TM predicts that beryllium telluride in P4_2/mnm, tetragonal has a volume of 23.1 Å³ per atom.
HISS predicts that Pb2CdSnTe4 in R3m (-1% uniaxial strain along [0001]) has a volume of 32.3 Å³ per atom.
DFT-PBEsol predicts that RbCdClBr2 in P2_1/m, monoclinic (under biaxial strain of +1.5% in the (001) plane) (remark: without LO-TO splitting) has a highest phonon wavenumber at q = 0 (without LO–TO splitting) of 254 cm^-1.
hybrid DFT (HSE06) gives AgZnGaAl2 in I4mm, tetragonal (remark: doubtful: it includes the strain energy of another functional's geometry) a formation enthalpy of 0.11 eV per atom.
DFT (LDA) predicts that AlSiCN in P3m1, trigonal (ε_[11-20] = -2.4%, uniaxial) has a volume of 10.1 Å³ per atom.
DFT-PBEsol predicts that Cd3ZnS2Se2 in P3m1 has a theoretical direct band gap of 0.718 eV.
r2SCAN+D3(BJ) gives InSbS3 in C2/m, monoclinic a direction-averaged hole mass m_h (harmonic mean) of 0.788 mₑ.
DFT (r2SCAN) predicts that Ti6In2C in P4/mmm, tetragonal has a formation enthalpy of -0.44 eV per atom.
DFT-PBEsol predicts that Pd4AuIn in C2/m (at 12 GPa) has a lowest Γ-point phonon frequency excluding acoustic modes (imaginary reported as negative) of 112.1 cm^-1.
DFT-PBEsol gives Fe8Co3Ni in C2/m, monoclinic a theoretical density of 8.534 g/cc, an average distance from each atom to its closest neighbor of 2.423 angstrom, a cell length a of 7.914 angstrom, a b of 7.911 angstrom, a length of lattice vector c of 4.680 angstrom and a β (conventional cell) of 115.0 degrees.
hybrid DFT (HSE06) gives Cd3HgSe4 in I-42m, tetragonal a theoretical density of 6.087 g/cc, an average distance from each atom to its closest neighbor of 2.662 angstrom, a cell length a of 6.152 angstrom, a length of lattice vector c of 12.31 angstrom and an average distance from the Hg site to its 4 nearest neighbors of 2.676 angstrom.
DFT-PBEsol gives BaCa2Y in P4/mmm, tetragonal a formation enthalpy of 0.11 eV per atom.